First-principles data

formula, symmetry, system, method, remark, result
orthorhombic SrMg2AsP, Cmmm, 1 + 1 superlattice, DFT-HSE06, doubtful, hole mass (harmonic mean over directions) 0.472 m_e
tetragonal AgAu, P4/nmm, 4 + 4 superlattice, DFT (LDA), -, density of states within about 0.4 eV of the Fermi level 0.264 states/eV per atom
L12 FePt3, Pm-3m, -, LDA (VWN), not the ground state, computed band gap 0.0 eV
tetragonal Ta3Ni2, I4/mmm, -, DFT-PBEsol, -, energy of formation -0.2 eV/atom